Computed values

| Crystal | Symmetry | Functional | Remark | Energy of mixing from SrAlSiN3 and SrAlSiP3 in the P21 structure [meV/atom] |
|---|---|---|---|---|
| triclinic Al2Sr2Si2PN5 | P1, triclinic | TPSS | doubtful: it includes the strain energy of another functional's geometry | 95.36 |